Simulation summary

Compound  System  Functional  Remark  Transition-state energy (relative to the separated reactants) [eV]  Activation barrier (from the adsorbed state) [eV]  Shift of the transition-state energy by the inhibitor (inhibited less uninhibited surface, each at its best site) [eV]
a-HfO2 slab with 6.7 surface OH per nm²  reaction O-H* + HfI4 → O-HfI3* + HI at a full inhibitor layer of ethanol (bound by EtOH + OH* → C2H5O* + H2O; 5.9 per nm²), 1.19 nm² surface unit cell  ωB97M-V//r2SCAN+rVV10  not checked against measurements; a lower path may exist; an unconfirmed saddle; one patch of a glass that a learned potential made  -0.47  0.41  1.79